Computed values

DFT-r2SCAN gives tetragonal LaNiPdSn$_2$ in P4/nmm an absorption of a small sphere in water (400 to 700 nm) of 21 μm²/μm³ and an absorption of a small sphere in water (700 to 1350 nm) of 7.5 μm²/μm³.
DFT-r2SCAN predicts that PdZnIn in I4/mmm has a formation energy of -0.41 eV/atom.